Calculated properties

Calculations on an O atom (bonded to C) of intact adsorbed CO on (001) facet of monoclinic-phase HfO2, fluorinated to 7.6 bridging F per nm² (coverage 0.95 per nm²) with r2SCAN+rVV10 (remark: one of several forms of this termination; the surface is metastable, as it has a lower form) yield an internuclear distance of the oxygen-carbon bond of 1.12 Å and a perpendicular height above the outermost heavy atom of the adsorbate-free substrate of 2.2 Å.